DFT results

clean (110) surface of tungsten, surface W atom (bonded to 10 W, and to O and C of the adsorbate; level with the adsorbate-free surface's top heavy atom; one of 3 alike) beside intact adsorbed tricarbonyl(2,3-dimethylbutadiene)ruthenium, θ = 0.88 nm⁻² by r²SCAN+rVV10 (remark: at best metastable, as a reacted form is lower) -> shortest W–W bond length 2.68 Å, W-W bond length (max) 3.22 Å, W(surface)-O(adsorbate) bond distance 2.15 Å, W(surface)-C(adsorbate) bond distance 2.21 Å